Simulation summary

hexagonal lithium borohydride in P63mc, hexagonal | DFT-PBE | volume: 9 Å³ per atom